Simulation summary

| compound | symmetry | case | theory | remark | result |
|---|---|---|---|---|---|
| β-Si3N4 | P63/m | P on Si's site next to a vacancy of N, on the N site with 3 Si neighbours at a mean 1.74 Å, net spin 1 μB at charge -1 and 0 μB at charge -2 | HSE | one charge is never the lowest (negative U) | (2-/-) charge transition level above the VBM 4.24 eV; (2-/-) charge transition level below the CBM 1.52 eV |
| (101) surface of α-cristobalite SiO2 with 4.9 Q³ silanols/nm² | - | band of the Si-O stretch of OH bonded to Si (mixed with the motion of the slab's own bonds; 3 modes per cell) at the reacting site after the step O-HfCl3* + HCOOH → O-HfCl2(O2CH)* + HCl (earlier: HfCl4 binds at O-H and loses Cl as HCl), 1.6 nm² cell | rev-vdW-DF2 | such values missed their lab check in r2SCAN+rVV10; the product may have lower forms | intensity-weighted mean harmonic frequency 931 cm-1 |
| α-AlF3(01-12) decorated with a single added AlF3 unit | - | reaction Al(OiPr)* + F* + iPrOH(g) → Al(OiPr)2* + HF(g) at the added Al atom (originally bonded to 5 F), 1.92 nm² cell | ωB97M-V//r2SCAN+rVV10 | not checked against measurements | reaction energy of the ligand's uptake -0.18 eV |
| ferroelectric orthorhombic HfO2 | - | (Ti_Hf–Sc_Hf) defect complex, charge 0, spin 1/2, about C1 symmetry, nucleus: Hf with 7 O at 2.03 to 2.26 Å, 4.65 Å from the atom with the most spin | r2SCAN on HSE06 geometries | a lower, rearranged state exists; the electron may be partly the host's own | N↑ − N↓ in the atom's Voronoi cell 0.001 electrons |
| Al substituting for Cu at the Σ5 (310)[001] symmetric tilt grain boundary in θ-CuAl2 | - | 2.2 solute atoms per nm² | r²SCAN | may include another fault beside the boundary; the solute's site lies off the boundary plane | minimum Al-Cu distance 2.36 angstrom; nearest-neighbor Al-Al distance (shortest) 2.59 angstrom; Q_Bader of solute Al 0.53 e; additional expansion perpendicular to the boundary plane vs. the clean boundary 0.12 angstrom |
| a (001) superlattice of rock-salt MgO and ZnO | - | 2 and 1 cation planes in turn, stress-free, space group I4/mmm, pseudocubic axes a ≤ b | r2SCAN+rVV10 | not checked against measurements | lattice parameter a 4.216 angstrom; unit-cell edge length b 4.216 angstrom; c-axis lattice constant 4.209 angstrom; cell volume per formula unit 18.70 Å³ |
| Al0.25Ga0.75N coherently grown on (0001)-oriented GaN | - | N atom (bonded to 3 Ga at 1.91 to 1.95 Å and 1 Al at 1.92 Å; 2.3 Å from the defect's centre; 6.1 Å into the Al0.25Ga0.75N from the interface at the Ga face (0001) of GaN) at interstitial H (charge -1; 4.8 Å into the Al0.25Ga0.75N from the interface at the Ga face (0001) of GaN) in a stack | HSE06 ΔSCF | atoms' shifts narrowly missed their lab check; one small model of the interface; the alloy is an ordered stand-in; includes this model's interface dipole | N 1s CLS vs. the mean BE in the defect-free GaN interior -0.66 eV |
| TiC | Fm-3m | Li diffusion via vacancies, on Ti's site, paired with a vacancy of Ti | optB86b-vdW on r2SCAN geometries | the same calculation in r2SCAN missed its lab check; a lower path may be missing | diffusion activation energy at constant vacancy concentration 3.28 eV |
| beta-Ga2O3 | C2/m | Os on Ga's site, charge +1, spin 1, on the Ga site with 6 O at a mean 2.00 Å, about Cs symmetry, nucleus: Ga with 6 O at 1.91 to 2.16 Å, 3.14 Å from the atom with the most spin, mean of 2 alike | PBEsol on HSE06 geometries | the isotropic part lacks core polarization | isotropic hf interaction constant a of ⁶⁹Ga 62.8 MHz; ⁶⁹Ga anisotropic hyperfine parameter b (A∥ = a + 2b) 1.66 MHz |
| amorphous gallium-zinc oxide (1:1 Ga:Zn) | - | O atom (bonded to 1 Ga and 2 Zn; 3.11 Å from the defect) at an O vacancy (charge +2; the missing O was bonded to 2 Ga and 1 Zn; nearest metals Ga at 1.7 Å, Ga at 2.0 Å, Zn at 2.3 Å, Ga at 2.6 Å and Ga at 2.7 Å) | r²SCAN | not checked against measurements; a learned potential made the glass; without the cell's charged background, about 0.2 eV higher per unit of positive charge; with the core hole its sign may differ | initial-state O 1s core-level binding energy shift relative to the O average in the defect-free film -0.19 eV; defect-induced initial-state shift in the O 1s binding energy of the same atom -0.12 eV |
| dangling bond of N3≡Ga• type near the GaN(0001)/HfO2 interface | - | 0.7 Å into the GaN from interface 1, the Ga face, (0001), of GaN against HfO2, total charge 0, reaction: Ga• + NH3 → Ga-NH2 + H | LC-ωPBE | one path at one site in one model; the released atom ends up bonded, not free; the path may cross electronic states; an end point may not be fully relaxed; may include a change elsewhere in the stack; more than one step, with one saddle converged; the products have a lower arrangement; the end differs between HSE06 and r2SCAN; not checked against measurements | activation energy for the reverse reaction, Ea,r 0.99 eV |
| amorphous indium-gallium oxide (1:5 In:Ga) | - | Ga atom (bonded to 4 O; 3.26 Å from the defect) at interstitial H (charge -1; as H on metal; nearest metals Ga at 1.5 Å, Ga at 3.0 Å, Ga at 3.0 Å, Ga at 3.2 Å and Ga at 3.3 Å) | r²SCAN | such values missed their lab check; a learned potential made the glass; usually not the lowest form at this charge | C_Q (e²qQ/h) of ⁷¹Ga -12.4 MHz; electric field gradient asymmetry parameter 0.82 |
| adsorbed HCO on Ir(111) with preadsorbed Cl at 7.8 atoms/nm² | - | 1.03 nm² cell | rev-vdW-DF2 | this method missed its lab check on clean surfaces; the layer rearranges into a higher form than its reference, and a lower one may exist; the search may have missed a lower arrangement of the layer | ΔEf (vs. CH4(g), H2O(g), H2(g)) 1.88 eV; E_ads − E_ads(clean surface), positive if weaker 0.74 eV |
| hexagonal La2O3 | P-3m1 | (Y_La–N_O) defect complex, charge -1, on the O site with 6 La at 2.73 Å | r²SCAN | - | net Bader charge of one lanthanum atom located 4.1 Å from the centre of the defect 2.05 e; net Bader charge of one oxygen atom located 4.3 Å from the centre of the defect -1.37 e; net Bader charge of one lanthanum atom located 4.3 Å from the centre of the defect 2.08 e; net Bader charge of one oxygen atom located 5.1 Å from the centre of the defect -1.37 e |
| Ge-Ce co-doped m-Hf0.5Zr0.5O2 (P21/c), 6.25 cat% Ge and 6.25 cat% Ce | - | stress-free, one quasi-random Hf14Zr14Ge2Ce2O64 cell | r2SCAN+rVV10 | - | crystallographic density 7.741 g cm⁻³; effective polar phonon frequency ω_eff 330 cm-1 |
| zinc-blende SiGe | F-43m | B on Ge's site next to P on Si's site, an ordered alloy, charge 0, C3v symmetry, local vibrational mode: the 5th highest of 5, in a phonon gap | r²SCAN | - | fraction of the mode's kinetic energy on a Si atom 2.12 Å from the defect's B atom (2nd largest fraction among 3 such atoms) 0.04; squared amplitude of the normalised mass-weighted eigenvector on a Si atom 2.12 Å from the defect B, 3rd largest of 3 such values 0.04; displacement angle θ relative to ⟨111⟩ (defect P) 0 degrees |
| H/Si(111) at a coverage of one H on every top-layer Si atom | - | etch step (*Si)2SiBr2 + HBr(g) → (*Si)SiBr3 + *SiH (HBr breaking the Si-Si back bond; once the site has reacted with 1 HBr), 1.15 nm² cell | rev-vdW-DF2//r2SCAN+rVV10 | not checked against measurements | energy of adsorption before reaction (negative = favourable) -0.25 eV; reaction energy ΔE at the best site identified (product minus isolated reactants) -0.35 eV |
| fluorinated α-Al2O3(0001), with 10.2 F per nm² | - | reaction Al* + F* + Si(CH3)3(OCH3)(g) → Al(OCH3)* + SiF(CH3)3(g) at a top Al atom (originally bonded to 3 F and 3 O), in a rebuilt form of the surface, 1.37 nm² cell | rev-vdW-DF2//r2SCAN+rVV10 | not checked against measurements; the surface has many rebuilt forms, and lower ones may exist | reaction energy of the ligand's uptake -0.99 eV |
| an adlayer of CH3O on Co/Si-terminated CoSi2(110) | - | 1.21 nm² cell | r2SCAN+rVV10//rev-vdW-DF2 | not checked against measurements; the surface itself rearranges; at best metastable in rev-vdW-DF2; may be far too high, as forms that rebuild the surface were set aside | integral formation energy per adsorbate at 13.2 nm⁻² coverage, vs. CH4(g), H2O(g) and H2(g) 0.92 eV |
| rutile TiO2 | P42/mnm | Tc_Ti defect, charge -2, spin 3/2, about Cs symmetry, nucleus: O with 2 Ti at 1.93 to 1.95 Å and 1 Tc at 2.00 Å, 2.0 Å from the atom with the most spin | HSE | this charge is never the stable one | isotropic hyperfine parameter a for ¹⁷O 1.12 MHz; A_dip(¹⁷O) (A∥ = A_iso + 2A_dip) 1.26 MHz; ¹⁷O CQ -2.29 MHz; asymmetry parameter η 0.80; N↑ − N↓ in the atom's Voronoi cell 0.067 electrons; site-projected net spin of p character (PAW sphere) 0.020 electrons |
| AsGaIn≡As• near Al2O3 on As-terminated In0.5Ga0.5As(001) | - | 1.3 Å into the In0.5Ga0.5As from interface 1, the upper As-terminated (001) face of In0.5Ga0.5As against Al2O3, total charge -1, reaction: As-H → bare As + H in a nearby bond | HISS | one path at one site in one model; the bonds that change differ from those named; an end point may not be fully relaxed; may include a change elsewhere in the stack; more than one step, with one saddle converged; the path dips below its end; not checked against measurements | activation energy for the reverse reaction, Ea,r 0.62 eV |
| amorphous As2Se3 | - | reaction Se-Se + HCl → Se-Cl + H-Se of one molecule with one Se-Se bond, at one 2.33 Å bond picked as typical, with the attacked Se bonded to 1 Se and 1 As, and the leaving Se to 1 Se and 1 As at an angle of 108° to the bond | r2SCAN+rVV10 | barely checked against measurements; a learned potential made the glass; probably about 0.2 eV too low, to judge by coupled cluster on molecules; the highest of 2 saddles; a higher saddle may lie on the way | TS energy (relative to the isolated molecule and bare glass) 1.03 eV; energy barrier relative to the most stable pre-reaction complex at the bond 1.33 eV |
| HBr on GaN(10-10) with OH on all top Ga sites and H on all top N sites, one per site | - | coverage 1.01 per nm², intact | r2SCAN+rVV10 | at best metastable, as a reacted form is lower in r2SCAN+rVV10 | net charge of the adsorbed species by Bader partitioning 0.01 e; adsorption-induced vacuum level shift -0.12 eV |
| Ni(CO)4 on Si-terminated NiSi2(111) with 7.8 Cl atoms per nm² preadsorbed | - | 1.15 nm² cell | rev-vdW-DF2 | this method missed its lab check on clean surfaces | Ead (negative = bound) -0.28 eV; E_ads − E_ads(clean surface), positive if weaker 0.09 eV |